| formula | symmetry | system | theory | remark | result |
|---|---|---|---|---|---|
| F₆NaRu | No. 148 | rhodium-on-ruthenium substitution, 1/4 substitution | DD-r2SCANH | doubtful | calculated largest gap near EF 5.872 eV |
| AgCoF₄ | No. 65 | - | HSE06 | not the ground state | calculated largest gap near EF 2.102 eV; calculated E_gap (HOMO-LUMO) 2.102 eV; largest local spin magnetic moment μ_spin 3.235 μB |
| Ag₃Cl₄Li | No. 121 | sulfur-on-chlorine substitution, 25% S doping | LDA | - | calculated largest gap near EF 1.688 eV; calculated E_gap (HOMO-LUMO) 0.000 eV |
| AgAlHg₂Se₄ | No. 121 | - | HSE06 | - | calculated largest gap near EF 0.952 eV; calculated E_gap (HOMO-LUMO) 0.952 eV |